1. In3GaTe2Se2 in P3m1, #156, (0001) plane strained biaxially by +0.8%: PBE+D3(BJ) energy relative to the unstrained cell 0.716 meV/atom, mean in-plane stress, positive in tension 0.514 GPa
2. Sn2SSe in P3m1: WC volume 26.7 Å³ per atom